Within r²SCAN, RuZr2Si2 [C2/m] is found to have a Zr-4d N(E_F) per eV per Zr atom of 0.57, a Ru-4d N(E_F) per eV per Ru atom of 0.50 and a Si-3p N(E_F) per eV per Si atom of 0.12.

Within r²SCAN, CoSc2Ge3 [Cm] is found to have a Sc-3d N(E_F) per eV per Sc atom of 0.64, a Co-3d N(E_F) per eV per Co atom of 0.69, a Ge-4s N(E_F) per eV per Ge atom of 0.033 and a Ge-4p N(E_F) per eV per Ge atom of 0.21.

FeVSi [Pnma] was studied in r²SCAN, where its V-3d N(E_F) per eV per V atom equals 0.87, its Fe-3d N(E_F) per eV per Fe atom equals 0.53 and its Si-3p N(E_F) per eV per Si atom equals 0.082.

Sc3CuN [Imma] was studied in r²SCAN, where its Sc-3d N(E_F) per eV per Sc atom equals 0.93, its Cu-3d N(E_F) per eV per Cu atom equals 0.084 and its N-2p N(E_F) per eV per N atom equals 0.041.

Ga6Ni5 [Immm] was studied in r²SCAN, where its Ni-3d N(E_F) per eV per Ni atom equals 0.51, its Ga-4s N(E_F) per eV per Ga atom equals 0.039 and its Ga-4p N(E_F) per eV per Ga atom equals 0.23.

Within r²SCAN, Hf5Ru6Al [Immm] is found to have a Hf-5d N(E_F) per eV per Hf atom of 0.12, a Ru-4d N(E_F) per eV per Ru atom of 0.13 and an Al-3p N(E_F) per eV per Al atom of 0.19.

Au3Sb2 [Ibam] was studied in r²SCAN, where its Au-5d N(E_F) per eV per Au atom equals 0.13, its Sb-5s N(E_F) per eV per Sb atom equals 0.038 and its Sb-5p N(E_F) per eV per Sb atom equals 0.65.

IrRh4Y5 [P4/mmm] was studied in r²SCAN, where its Y-4d N(E_F) per eV per Y atom equals 0.26, its Rh-4d N(E_F) per eV per Rh atom equals 0.39 and its Ir-5d N(E_F) per eV per Ir atom equals 0.46.

GaTi4C3 [P63/mmc] was studied in r²SCAN, where its Ti-3d N(E_F) per eV per Ti atom equals 0.36, its Ga-4s N(E_F) per eV per Ga atom equals 0.024, its Ga-4p N(E_F) per eV per Ga atom equals 0.16 and its C-2p N(E_F) per eV per C atom equals 0.029.

Within r²SCAN, RuCoP4 [P2/m] is found to have a Co-3d N(E_F) per eV per Co atom of 0.41, a Ru-4d N(E_F) per eV per Ru atom of 0.13 and a P-3p N(E_F) per eV per P atom of 0.097.

Ir6FeMo [P4/mmm] was studied in r²SCAN, where its Mo-4d N(E_F) per eV per Mo atom equals 0.48, its Fe-3d N(E_F) per eV per Fe atom equals 0.42 and its Ir-5d N(E_F) per eV per Ir atom equals 0.55.

Within r²SCAN, Ba6Ca2RuIr3O18 [Cm] is found to have a Ba-5d N(E_F) per eV per Ba atom of 0.045, a Ca-3d N(E_F) per eV per Ca atom of 0.019, a Ru-4d N(E_F) per eV per Ru atom of 0.091, an Ir-5d N(E_F) per eV per Ir atom of 1.03 and an O-2p N(E_F) per eV per O atom of 0.17.

Rh2Zr3Hf2 [C2/m] was studied in r²SCAN, where its Hf-5d N(E_F) per eV per Hf atom equals 1.49, its Zr-4d N(E_F) per eV per Zr atom equals 1.08 and its Rh-4d N(E_F) per eV per Rh atom equals 0.41.

La2MnAuC [P4/mmm] was studied in r²SCAN, where its La-5d N(E_F) per eV per La atom equals 0.87, its La-4f N(E_F) per eV per La atom equals 0.079, its Mn-3d N(E_F) per eV per Mn atom equals 0.43, its Au-5d N(E_F) per eV per Au atom equals 0.11 and its C-2p N(E_F) per eV per C atom equals 0.077.

Ni5La2B4 [C2/m] was studied in r²SCAN, where its La-5d N(E_F) per eV per La atom equals 0.44, its La-4f N(E_F) per eV per La atom equals 0.063, its Ni-3d N(E_F) per eV per Ni atom equals 0.44 and its B-2p N(E_F) per eV per B atom equals 0.22.

Within r²SCAN+rVV10, Ba3CaY3Te8 [R-3m] is found to have a Ba-5d N(E_F) per eV per Ba atom of 0.43, a Ca-3d N(E_F) per eV per Ca atom of 0.059, an Y-4d N(E_F) per eV per Y atom of 0.59, a Te-5s N(E_F) per eV per Te atom of 0.001 and a Te-5p N(E_F) per eV per Te atom of 0.026.

Within r²SCAN, AlCuPtPd [Pmmm] is found to have a Pd-4d N(E_F) per eV per Pd atom of 0.088, a Pt-5d N(E_F) per eV per Pt atom of 0.11, a Cu-3d N(E_F) per eV per Cu atom of 0.067 and an Al-3p N(E_F) per eV per Al atom of 0.17.

Within r²SCAN, Zn9Pd3Sr [C2/m] is found to have a Sr-4d N(E_F) per eV per Sr atom of 0.75, a Pd-4d N(E_F) per eV per Pd atom of 0.20 and a Zn-3d N(E_F) per eV per Zn atom of 0.008.

Ir4Cu3CaO12 [Im-3] was studied in r²SCAN, where its Ca-3d N(E_F) per eV per Ca atom equals 0.012, its Cu-3d N(E_F) per eV per Cu atom equals 0.27, its Ir-5d N(E_F) per eV per Ir atom equals 0.72 and its O-2p N(E_F) per eV per O atom equals 0.23.

CoFe4 [Fmmm] was studied in r²SCAN, where its Fe-3d N(E_F) per eV per Fe atom equals 0.45 and its Co-3d N(E_F) per eV per Co atom equals 0.21.

CsCl-type PbLi was studied in r²SCAN, where its Pb-6s N(E_F) per eV per Pb atom equals 0.071 and its Pb-6p N(E_F) per eV per Pb atom equals 0.53.

In3Ir2 [Immm] was studied in r²SCAN, where its Ir-5d N(E_F) per eV per Ir atom equals 0.49, its In-5s N(E_F) per eV per In atom equals 0.057 and its In-5p N(E_F) per eV per In atom equals 0.23.

Within r²SCAN, ZrNb5 [Cmmm] is found to have a Zr-4d N(E_F) per eV per Zr atom of 1.37 and a Nb-4d N(E_F) per eV per Nb atom of 1.27.

Within r²SCAN, Fe2Nb [Fd-3m] is found to have a Nb-4d N(E_F) per eV per Nb atom of 1.71 and a Fe-3d N(E_F) per eV per Fe atom of 0.62.

Cu2Bi2CaO4Se2 [I4/mmm] was studied in r²SCAN+rVV10, where its Ca-3d N(E_F) per eV per Ca atom equals 0.042, its Bi-6s N(E_F) per eV per Bi atom equals 0.13, its Bi-6p N(E_F) per eV per Bi atom equals 0.073, its Cu-3d N(E_F) per eV per Cu atom equals 0.47, its O-2p N(E_F) per eV per O atom equals 0.46 and its Se-4p N(E_F) per eV per Se atom equals 0.85.

Within r²SCAN, Ga2Cr3VC2 [P3m1] is found to have a V-3d N(E_F) per eV per V atom of 1.11, a Cr-3d N(E_F) per eV per Cr atom of 0.98, a Ga-4s N(E_F) per eV per Ga atom of 0.035, a Ga-4p N(E_F) per eV per Ga atom of 0.12 and a C-2p N(E_F) per eV per C atom of 0.097.

Within r²SCAN, AlFePt2 [Pmmn] is found to have a Pt-5d N(E_F) per eV per Pt atom of 0.23, a Fe-3d N(E_F) per eV per Fe atom of 0.71 and an Al-3p N(E_F) per eV per Al atom of 0.21.

ZnRuY2 [Fm-3m] was studied in r²SCAN, where its Y-4d N(E_F) per eV per Y atom equals 0.59, its Ru-4d N(E_F) per eV per Ru atom equals 0.60 and its Zn-3d N(E_F) per eV per Zn atom equals 0.013.

Within r²SCAN, Al4Fe5W [P4/mmm] is found to have a W-5d N(E_F) per eV per W atom of 0.44, a Fe-3d N(E_F) per eV per Fe atom of 0.75 and an Al-3p N(E_F) per eV per Al atom of 0.13.

Within r²SCAN, Al3ZnAg4Sr2 [P-4m2] is found to have a Sr-4d N(E_F) per eV per Sr atom of 0.68, an Ag-4d N(E_F) per eV per Ag atom of 0.066, a Zn-3d N(E_F) per eV per Zn atom of 0.007 and an Al-3p N(E_F) per eV per Al atom of 0.78.

Within r²SCAN, NiPuC2 [Amm2] is found to have a Pu-6d N(E_F) per eV per Pu atom of 0.33, a Pu-5f N(E_F) per eV per Pu atom of 1.03, a Ni-3d N(E_F) per eV per Ni atom of 0.23 and a C-2p N(E_F) per eV per C atom of 0.093.

Within r²SCAN, Ga2InAg4 [P1] is found to have an Ag-4d N(E_F) per eV per Ag atom of 0.049, an In-5s N(E_F) per eV per In atom of 0.099, an In-5p N(E_F) per eV per In atom of 0.37, a Ga-4s N(E_F) per eV per Ga atom of 0.096 and a Ga-4p N(E_F) per eV per Ga atom of 0.34.